Computed values

Crystal & Space group & System & Theory & Remark & Result \\
\hline
Mn$_2$NiPt$_9$ & P$\bar{3}$m1 & - & DFT-PBEsol & - & lowest ω$_{opt}$(Γ) (< 0 if imaginary) 74.08 cm^-1 \\
orthorhombic Ta2NbWRu2 & Cmmm & 20 GPa & DFT-r2SCAN & - & lowest ω$_{opt}$(Γ) (< 0 if imaginary) 114.4 cm^-1 \\
BaSnS$_3$ & R$\bar{3}$c & - & DFT-r2SCAN & - & lowest ω$_{opt}$(Γ) (< 0 if imaginary) 28.74 cm^-1 \\
chalcopyrite CuAlSe2 & I-42d & - & DFT-r2SCAN & - & lowest ω$_{opt}$(Γ) (< 0 if imaginary) 64.50 cm^-1; κ$_l$,avg (300 K) 5.851 W/(m K); lattice thermal conductivity κ$_⊥$ (normal to c) at 300 K 5.709 W/(m K); κ$_l$,avg (300 K, no isotope scattering) 5.903 W/(m K) \\
ScAlN$_2$ & P$\bar{4}$m2 & (001) plane strained biaxially by +1% & DFT-PBEsol & - & lowest ω$_{opt}$(Γ) (< 0 if imaginary) 274.8 cm^-1; κ$_l$,avg (300 K) 80.62 W/(m K); lattice thermal conductivity κ$_⊥$ (normal to c) at 300 K 92.36 W/(m K); lattice thermal conductivity in the c direction at 300 K 57.13 W/(m K); κ$_l$,avg (300 K, no isotope scattering) 80.68 W/(m K) \\
ZrTa$_2$C & Cmmm & (001) biaxial strain, ε$_∥$ = +2%, ε$_⊥$ = 0 & optPBE-vdW & - & lowest ω$_{opt}$(Γ) (< 0 if imaginary) 104.5 cm^-1 \\
PdAuCu2 & R3m & - & DFT-HSE06 & - & lowest ω$_{opt}$(Γ) (< 0 if imaginary) 56.10 cm^-1 \\
K$_2$PtF$_4$ & P4/mmm & - & DFT-PBEsol & - & lowest ω$_{opt}$(Γ) (< 0 if imaginary) 78.11 cm^-1 \\
Mn$_6$InGaC$_2$ & Fm$\bar{3}$m & uniaxial strain ε = -2% along [001] & PET-OMat-S (machine-learned potential) & - & lowest ω$_{opt}$(Γ) (< 0 if imaginary) 117.5 cm^-1 \\
Au$_2$CuSn & R3m & (10$\bar{1}$0) plane strained biaxially by -0.5% & SevenNet-0 (machine-learned potential) & - & lowest ω$_{opt}$(Γ) (< 0 if imaginary) 58.02 cm^-1 \\
SnGe$_4$C & P3m1 & - & DFT-HSE06 & - & lowest ω$_{opt}$(Γ) (< 0 if imaginary) 49.47 cm^-1 \\
CaVZnF$_6$ & P312 & - & MACE-MPA-0+D3(BJ) (machine-learned potential) & - & lowest ω$_{opt}$(Γ) (< 0 if imaginary) 112.2 cm^-1 \\
tetragonal perovskite barium metaplumbate & - & (100) plane strained biaxially by +2% & MACE-MPA-0 (machine-learned potential) & - & lowest ω$_{opt}$(Γ) (< 0 if imaginary) -37.28 cm^-1 \\
Cd$_5$SeTe$_4$ & R3m & (0001) biaxial strain, ε$_∥$ = -3%, ε$_⊥$ = 0 & Stillinger-Weber (force field) & - & lowest ω$_{opt}$(Γ) (< 0 if imaginary) 31.14 cm^-1 \\
CdPb3S3Se & R3m & on the lattice of CdHg3S3Se & DFT-PBEsol & doubtful: a control may not isolate what it is meant to, or may not be quite as described & lowest ω$_{opt}$(Γ) (< 0 if imaginary) -46.48 cm^-1 \\
AlClBrI & P2$_1$/m & - & rVV10 & - & lowest ω$_{opt}$(Γ) (< 0 if imaginary) 19.46 cm^-1 \\
Be2C3 & Pnnm & +3.6% uniaxial strain along [010], other dimensions held & DFT-r2SCAN & - & lowest ω$_{opt}$(Γ) (< 0 if imaginary) 257.3 cm^-1; direction-averaged optical dielectric constant 6.867; isotropically averaged refractive index n(λ → ∞) 2.621 \\
CsLi2As & R-3m & - & DFT (LDA) & - & lowest ω$_{opt}$(Γ) (< 0 if imaginary) 33.55 cm^-1 \\
Nb$_2$Ti$_3$Mn & R$\bar{3}$m & - & HSEsol & - & lowest ω$_{opt}$(Γ) (< 0 if imaginary) 139.5 cm^-1 \\
HfSH$_2$ & R3m & - & DFT-HSE06 & - & lowest ω$_{opt}$(Γ) (< 0 if imaginary) 255.1 cm^-1 \\
WMoSn & I4/mmm & (001) plane strained biaxially by +0.5% & CHGNet 0.3.0 (machine-learned potential) & - & lowest ω$_{opt}$(Γ) (< 0 if imaginary) 35.91 cm^-1 \\
L12 tantalum trialuminide & - & - & rev-vdW-DF2 & - & lowest ω$_{opt}$(Γ) (< 0 if imaginary) 190.2 cm^-1 \\
Mg$_2$CdSc$_6$In$_3$ & C2/m & (100) biaxial strain, ε$_∥$ = +2.4%, ε$_⊥$ = 0 & PET-MAD-S 1.6 (machine-learned potential) & - & lowest ω$_{opt}$(Γ) (< 0 if imaginary) 45.55 cm^-1 \\
Cd$_5$HgS$_5$Se & P3m1 & - & Stillinger-Weber (force field) & - & lowest ω$_{opt}$(Γ) (< 0 if imaginary) 36.61 cm^-1 \\